compound; space group; system; functional; result
Na₃GdMn₃O₃(AsO₄)₃; P6₃/m, No. 176; -; r2SCAN+U; μ0M 0.69 T
Pd₅Pt₂Ga₃; C2/m, No. 12; -; DFT (r2SCAN); average interband ε₂ between 800 and 2500 nm 47
Ba2CaIn3Sn4; P-4m2; -; DFT (r2SCAN); "number of electrons in occupied 5p states per Ba atom 6.0; occupied Ba 5p band centre relative to EF -14.47 eV; number of electrons in occupied 5s states per In atom 1.3; occupied In 5s band centre relative to EF -5.69 eV; number of electrons in occupied 5p states per In atom 2.2; occupied In 5p band centre relative to EF -3.31 eV"
NbV₅Cr₆; Immm, No. 71; -; DFT (r2SCAN); net spin moment 0.35 μ_B/atom
Nb₃Co₅B₂; P4/mbm, No. 127; -; DFT (r2SCAN); "G-modulus 102 GPa; Young modulus 269 GPa; negative ratio of transverse to axial strain 0.31; mass density 8.54 g/cm³; bulk modulus 241 GPa; universal elastic anisotropy index 0.72"
CH5B9Br5Cs; P4/nmm; -; r2SCAN+rVV10; "Pugh ratio (K/G) 2.11; vl 2.60 km s⁻¹; transverse acoustic velocity 1.40 km s⁻¹; average sound velocity 1.56 km s⁻¹; Debye temperature 180 K; theoretical minimum κL 0.45 W m⁻¹ K⁻¹"
Ta₃Au₄; I4/mmm, No. 139; -; DFT (r2SCAN); "unscreened plasma energy of the conduction electrons 3.36 eV; minimum unscreened plasma energy over polarizations 1.84 eV; lowest bulk plasmon energy 12.85 eV; solar absorptivity of the opaque material 46 %; visible transmittance T_vis at a film thickness of 10 nm 25 %; energy width ΔE of the hyperbolic window 0.00 eV"
La₂Pd₃Zn₆; P6̄2m, No. 189; -; DFT (r2SCAN); B0 82 GPa
AlH5C6OCl2; P-1; -; r2SCAN+rVV10; "number of electrons in occupied 2p states per O atom 4.8; centroid of the occupied O 2p PDOS (E_VBM = 0) -6.14 eV; number of electrons in occupied 3p states per Cl atom 5.5; centroid of the occupied Cl 3p PDOS (E_VBM = 0) -2.99 eV"
La₂Rh₃AgSn₄; P4̄m2, No. 115; -; DFT (r2SCAN); "number of electrons in occupied 5d states per La atom 2.1; occupied La 5d band centre relative to EF -2.16 eV; number of electrons in occupied 4f states per La atom 0.2; occupied La 4f band centre relative to EF -1.54 eV; number of electrons in occupied 4d states per Rh atom 8.5; occupied Rh 4d band centre relative to EF -2.23 eV"
ScZr₂Cu₂; P4/mbm, No. 127; -; DFT (r2SCAN); "optical absorption per unit volume of a small spherical particle in water between 400 and 700 nm 22 μm²/μm³; optical absorption per unit volume of a small spherical particle in water between 700 and 1350 nm 5.0 μm²/μm³"
Au₃InSn₂; I4/mmm, No. 139; tin-119 Mössbauer spectra; DFT (r2SCAN); "isomer shift (IS) at the Sn site relative to CaSnO₃ or SnO₂ 2.40 mm/s; QS(Sn) 0.11 mm/s; electric field gradient Vzz at Sn -1.36 ×10²¹ V/m²; electric field gradient asymmetry η at the tin nucleus 0.00"
defect stannite ZnIn₂Se₄; I4̄2m, No. 121; -; r2SCAN+rVV10; "hole effective mass in the ab plane 0.64 m₀; hole effective mass along [001] 0.75 m₀"
SrCaGe; Pnma, No. 62; -; DFT (r2SCAN); "closest Ca–Ge contact distance 3.04 Å; closest Sr–Ge contact distance 3.27 Å"
Na₂FeTcF₈; Cmmm, No. 65; -; r2SCAN+U; "mean-field ordering temperature 74 K; Curie-Weiss temperature θCW -74 K"
TlP2IO8; C2/m; -; DFT (r2SCAN); energy separation between the two highest valence bands 0.57 eV